First-principles data

When gaseous RhFCl (name: chlorofluororhodium) is calculated with ωB97X-D3(BJ), the Rh-F distance is 1.856 Å, the Rh-Cl distance is 2.190 Å and the Cl-Rh-F angle is 179 degrees.
When the exit-channel complex of the gas-phase RhF6 + AlCl3 → RhClF5 + AlCl2F ligand exchange (on the quartet potential energy surface) is calculated with ωB97X-D3(BJ), the Rh-F distance (bond that the reaction breaks) is 4.13 Å, the Rh-F Mayer bond order (bond that the reaction breaks) is 0.00, the Al-Cl distance (bond that the reaction breaks) is 2.40 Å, the Al-Cl Mayer bond order (bond that the reaction breaks) is 0.48, the Rh-Cl distance (bond that the reaction forms) is 2.31 Å and the Rh-Cl Mayer bond order (bond that the reaction forms) is 0.83.
When the abstraction RhF6(g) + H(g) → RhF5(g) + HF(g) is calculated with ωB97X-D3(BJ), the Rh-F distance (reacting bond in the first reactant) is 1.81 Å, the Rh-F Mayer bond order (reacting bond in the first reactant) is 0.90 and the Hirshfeld charge on the Rh in the first reactant is 1.05 e.
We ran PBE0-D3(BJ) on gaseous RhF6 and found that its Rh-F distance (centre to ligand) is 1.811 Å, its intrinsic atomic orbital charge on the central Rh is 2.26 e and its Bader charge on the central Rh is 2.55 e.
We ran PBE0-D3(BJ) on gaseous RhF2 and found that its Rh-F distance (centre to ligand) is 1.838 Å, its intrinsic atomic orbital charge on the central Rh is 1.11 e and its Bader charge on the central Rh is 1.21 e.